Simulation summary

[r2SCAN] Zr2Ag (I4/mmm): zirconium electric field gradient (Vzz) = 0.36 ×10²¹ V/m², (Vxx − Vyy)/Vzz at the Zr site = 0.00, Zr quadrupolar coupling magnitude = 1.52 MHz, max. NQR freq. (Zr) = 0.455 MHz, silver electric field gradient (Vzz) = -5.89 ×10²¹ V/m², (Vxx − Vyy)/Vzz at the Ag site = 0.00
[r2SCAN+rVV10] La2Se2S (Ibam): lanthanum electric field gradient (Vzz) = -10.3 ×10²¹ V/m², (Vxx − Vyy)/Vzz at the La site = 0.36, La quadrupolar coupling magnitude = 51.1 MHz, max. NQR freq. (La) = 10.8 MHz, selenium electric field gradient (Vzz) = -5.34 ×10²¹ V/m², (Vxx − Vyy)/Vzz at the Se site = 0.86
[r2SCAN] RaNb2F11 (Ibam): radium electric field gradient (Vzz) = -17.5 ×10²¹ V/m², (Vxx − Vyy)/Vzz at the Ra site = 0.61, niobium electric field gradient (Vzz) = -10.4 ×10²¹ V/m², (Vxx − Vyy)/Vzz at the Nb site = 0.86, Nb quadrupolar coupling magnitude = 80.8 MHz, max. NQR freq. (Nb) = 12.6 MHz
[r2SCAN+rVV10] Fr2GeS3 (C2/m): germanium electric field gradient (Vzz) = -9.25 ×10²¹ V/m², (Vxx − Vyy)/Vzz at the Ge site = 0.86, Ge quadrupolar coupling magnitude = 43.8 MHz, max. NQR freq. (Ge) = 6.85 MHz